Simulation summary

HfCo₆Ge₆ [No. 191], r2SCAN structure; PBEsol + Boltzmann transport with a constant mean free path (remark: not checked against measurements); transverse orbital magnetoresistance Δρ/ρ (averaged over three axes, with field times mean free path at 100 T nm) 1.8 %; transverse orbital magnetoresistance Δρ/ρ (averaged over three axes, with field times mean free path at 1000 T nm) 47 %; longitudinal orbital magnetoresistance Δρ/ρ (averaged over three axes, with field times mean free path at 100 T nm) 0.60 %; longitudinal orbital magnetoresistance Δρ/ρ (averaged over three axes, with field times mean free path at 1000 T nm) 14 %
monoclinic hafnia [No. 14], Ni substitutional on Hf (Ni_{Hf}), charge -1, spin 1/2, about C1 symmetry, nucleus: Hf with 7 O at 2.04 to 2.25 Å, 3.78 Å from the atom with the most spin; r2SCAN on HSE06 geometries (remark: hardly checked against measurements for such a metal; the ground state is unsure; the isotropic part lacks core polarization); isotropic ¹⁷⁷Hf hyperfine coupling a -3.68 MHz; axial ¹⁷⁷Hf hyperfine coupling b (A∥ = a + 2b) -0.84 MHz
amorphous In-Ga-Zn oxide (In:Ga:Zn = 5:1:6), In atom (bonded to 5 O at 2.08 to 2.29 Å) (the lower in coupling of 2 such), defect-free, quenched sample 1; r2SCAN with semicore states (remark: such values missed their lab check, which had only other elements; a learned potential made the glass); quadrupole coupling C_Q of ¹¹⁵In -198 MHz
bare NiSi(010), in the setting Pnma, whose b is the shortest axis, surface Ni atom (bonded to 3 Si, and to O of the adsorbate; level with the adsorbate-free surface's top heavy atom; one of 2 alike) beside reacted O3 (split into O (on Si) and 2 × O (on Ni and Si)), coverage 0.89 per nm²; PBEsol ΔSCF on r2SCAN+rVV10 geometries (remark: its lab check passed, but had no case like this; the thin slab distorts; the surface is metastable, as it has a lower form; its calibration, in a metal, may not carry over; other products may be lower); core-level Ni 2p3/2 binding energy (from the Fermi level, calibrated to one measured line) 852.53 eV
IrAl [No. 221], free-standing 1.06 nm thick (110) film, 5 atomic layers, 300 K, current along [001]; PBEsol + non-self-consistent spin-orbit coupling on rescaled r2SCAN geometries (remark: not checked against measurements); ballistic conductance per width (Fermi level shifted by -0.2 eV) 11.4 G₀/nm; ballistic conductance per width (Fermi level shifted by -0.1 eV) 11.1 G₀/nm; ballistic conductance per width (Fermi level shifted by +0.1 eV) 9.48 G₀/nm; ballistic conductance per width (Fermi level shifted by +0.2 eV) 9.06 G₀/nm
I atom transfer from adsorbed SiI₂ to the Si-terminated (112) surface of tetragonal WSi₂, leaving SiI*; rev-vdW-DF2 (remark: the saddle is mainly another motion than the bond's breaking); Si-I distance in the transition state (breaking bond) 2.63 Å; magnitude of the transition state's imaginary frequency (rigid slab) 19 cm-1; net Bader charge on the adsorbate in the transition state -0.25 e; zero-point correction to the forward barrier -0.01 eV
low quartz (silica), Au substitutional on Si (Au_{Si}), net spin 2 μB at charge +1 and 1 μB at charge 0; DD-r2SCAN; mass-weighted displacement ΔQ between the charge states (+1/0) 4.95 amu^½ Å; largest displacement of an atom between the charge states (+1/0) 0.43 Å
the gas-phase reaction IrCp(CO)2 → Ir(CO)2 + Cp; a collision-limit estimate on PBE0-D3(BJ) with Lindemann falloff (remark: not checked against measurements; spin-orbit coupling is treated only roughly); log10 of an upper bound on the rate constant in s⁻¹ (300 °C, in 100 Pa of N2) -16.6